{"formula": "NiSi2", "sg": "Fm-3m", "case": "Ge on Ni's site", "xc": "DFT-PBEsol", "remark": "not checked against measurements; the real crystal may never be dilute in its defects", "ΔEf relative to the most stable Ge site (Ni-rich limit set by E_f = 0 for a native defect) [eV]": 2.62, "ΔEf relative to the most stable Ge site (Si-rich limit set by E_f = 0 for a native defect) [eV]": 0.49, "defect formation energy relative to the lowest-energy Ge site, with chemical potentials halfway between their extremes [eV]": 1.56}
{"formula": "cubic CoSi (cobalt monosilicide)", "sg": "#198", "case": "Ge incorporated on the Si sublattice", "xc": "RPBE", "remark": "not checked against measurements", "ΔEf relative to the most stable Ge site (Co-rich limit set by E_f = 0 for a native defect) [eV]": 0.00, "ΔEf relative to the most stable Ge site (Si-rich limit set by E_f = 0 for a native defect) [eV]": 0.00, "defect formation energy relative to the lowest-energy Ge site, with chemical potentials halfway between their extremes [eV]": 0.00}
{"formula": "ZrSi2", "sg": "Cmcm", "case": "Ge on Si's site, the 4c Si site whose nearest neighbor is Si at 2.39 Å", "xc": "RPBE", "remark": "not checked against measurements", "ΔEf relative to the most stable Ge site (Zr-rich limit set by E_f = 0 for a native defect) [eV]": 0.10, "ΔEf relative to the most stable Ge site (Si-rich limit set by E_f = 0 for a native defect) [eV]": 0.10, "defect formation energy relative to the lowest-energy Ge site, with chemical potentials halfway between their extremes [eV]": 0.10}
{"formula": "cubic RuSi (ruthenium monosilicide)", "sg": "#221", "case": "Ge incorporated on the Si sublattice", "xc": "RPBE", "remark": "not checked against measurements", "ΔEf relative to the most stable Ge site (Ru-rich limit set by E_f = 0 for a native defect) [eV]": 0.00, "ΔEf relative to the most stable Ge site (Si-rich limit set by E_f = 0 for a native defect) [eV]": 0.00, "defect formation energy relative to the lowest-energy Ge site, with chemical potentials halfway between their extremes [eV]": 0.00}
{"formula": "cubic Mo3Si (trimolybdenum silicide)", "sg": "#223", "case": "Ge incorporated on the Mo sublattice", "xc": "DFT (r2SCAN)", "remark": "not checked against measurements", "ΔEf relative to the most stable Ge site (Mo-rich limit set by E_f = 0 for a native defect) [eV]": 3.99, "ΔEf relative to the most stable Ge site (Si-rich limit set by E_f = 0 for a native defect) [eV]": 0.09, "defect formation energy relative to the lowest-energy Ge site, with chemical potentials halfway between their extremes [eV]": 2.04}